DFT results

In2PI [P-6m2], external pressure of 4 GPa by rev-vdW-DF2 -> relative volume change -22.07 %
bismoclite (BiOCl), external pressure of 2 GPa by PBE+D3(BJ) -> relative volume change -3.192 %
1T-TiTe2 [P-3m1], at 1 GPa by PBE+D3(BJ) -> relative volume change -2.208 %
Al2GaPAs2 [P3m1], external pressure of 1 GPa by PBEsol -> relative volume change -1.272 %
GeSi2C2 [R3m], external pressure of 1.5 GPa by rev-vdW-DF2 -> relative volume change -1.459 %
InLiTl2Cl6 [P-3m1], external pressure of 4 GPa by PBE -> relative volume change -18.25 %
LiNa5Se6 [P-62m], external pressure of 3 GPa by PBEsol -> relative volume change -8.957 %
ordered Ba0.5Sr0.5TiSe3 [P4/mmm], external pressure of 8 GPa by PBE -> relative volume change -9.992 %
S [P3_221], external pressure of 4.5 GPa by PBE+D3(BJ) -> relative volume change -20.35 %
Bi [P4/nmm], external pressure of 4.5 GPa by PBE -> relative volume change -10.12 %
MgNi4Ge [P-6m2], external pressure of 10 GPa by PBEsol -> relative volume change -5.201 %
ordered ZnS0.5Te0.5 [P3m1], external pressure of 1.5 GPa by PBE -> relative volume change -2.679 %
CuPt-ordered Ga0.5Al0.5As, external pressure of 0.5 GPa by r²SCAN -> relative volume change -0.643 %
RuCoSi4 [P4/mmm], at 8 GPa by PBE -> relative volume change -4.145 %
ordered GaAs0.5Sb0.5 [P-4m2], external pressure of 0.5 GPa by PBEsol -> relative volume change -0.884 %
FeMoCa2Si2 [P-4m2], external pressure of 1.5 GPa by PBEsol -> relative volume change -2.344 %
Mg3PSb [P3m1], at 4 GPa by PBEsol -> relative volume change -6.478 %
ordered Cs0.5Na0.5PbBr3 [P4/mmm], external pressure of 3 GPa by PBEsol -> relative volume change -10.88 %
Ni3Ru3ZrSc [P-4m2], external pressure of 5 GPa by PBEsol -> relative volume change -2.306 %
ordered Ge1.5Si0.5C [P3m1], external pressure of 0.5 GPa by r2SCAN+rVV10 -> relative volume change -0.753 %
LiSbHf2O6 [I-42m], external pressure of 2 GPa by PBEsol -> relative volume change -1.184 %
FeMnBi2O6 [P4/mmm], external pressure of 8 GPa by PBE -> relative volume change -4.341 %
InScO3 [P6_3/mmc], external pressure of 6 GPa by PBEsol -> relative volume change -3.340 %
WTaSTe3 [P3m1], at 6 GPa by rev-vdW-DF2 -> relative volume change -10.29 %